Simulation summary

Compound & Symmetry & System & Method & Remark & Result \\
\hline
Bi4Te4SeS & P2/m & -0.75% [010] uniaxial strain & r²SCAN+D3(BJ) & - & V/N 32.3 A^3/atom \\
PtCr2WC & P4/mmm & biaxially strained by +1% in the (001) plane & PBEsol+SOC & - & calculated band-gap energy 0.00 eV \\
Pd4Lu & I4/m & - & PET-OMAD-S (machine-learned potential) & - & lowest optical-branch frequency at the BZ center (negative for an imaginary mode) 96.23 1/cm \\
ReWZr2S8 & Pmm2 & - & r²SCAN-L & doubtful: it includes the strain energy of another functional's geometry & formation energy per atom -1.08 eV per atom \\
PdPtCo6 & Fm-3m & - & DFT-PBEsol & - & N(E) within ~0.2 eV of EF 1.125 states/eV per atom; spin polarization near EF -74.69 %; largest local spin magnetic moment μ_spin 1.803 μB \\
TiAsS4 & P2/m & - & rev-vdW-DF2 & - & reflectivity at 589 nm 34.67 %; refractive index at 589 nm 2.846; k at 589 nm 1.623; refractive index at 193 nm 0.923; k at 193 nm 2.394 \\
Zr2HfN & Cmc2_1 & biaxially strained by -4.5% in the (010) plane & v2-sregTM & - & N(E) within ~0.2 eV of EF 0.678 states/eV per atom \\
SnMgPbS3 & P3m1 & - & MS0 & - & V/N 22.9 A^3/atom \\
Pd6AlHf & P4/mmm & - & DFT-r2SCAN & - & N(E) within ~0.4 eV of EF 0.455 states/eV per atom \\
Hf3GeN2 & P63/mmc & - & MACE-MPA-0 (machine-learned potential) & - & lowest optical-branch frequency at the BZ center (negative for an imaginary mode) 42.97 1/cm \\
Al5NiRu4 & C2/m & +3% [010] uniaxial strain & PET-MAD-S 1.6 (machine-learned potential) & - & strain energy Es 10.41 meV per atom; σ (uniaxial, tension positive) 8.599 GPa \\
C3H6N10Se3 & P1 & pressure: 2 GPa & r²SCAN+D3(BJ) & - & lattice parameter a 3.930 Å; b 7.330 Å; unit-cell edge length c 8.481 Å; mass density 2.913 g/cc; average nearest-neighbor distance 1.308 Å \\
Bi2CuK4Rb & R-3m & - & DFT-r2SCAN & - & formation energy per atom -0.42 eV per atom \\
Al7Cu4Co & Cmm2 & - & DFT-r2SCAN & - & lattice parameter a 4.644 Å; b 8.347 Å; unit-cell edge length c 8.519 Å; mass density 5.048 g/cc; average nearest-neighbor distance 2.404 Å; min. Cu–1NN distance 2.322 Å \\
FeNb4Ta3 & P4/mmm & spin-polarized, FM & WC & - & N(E) within ~0.4 eV of EF 1.063 states/eV per atom; spin polarization near EF 2.99 %; largest local spin magnetic moment μ_spin 1.033 μB \\
NiBa3O4 & R-3c & +1% (0001) biaxial strain, out-of-plane dimension fixed & DFT-r2SCAN & - & largest local spin magnetic moment μ_spin 1.312 μB \\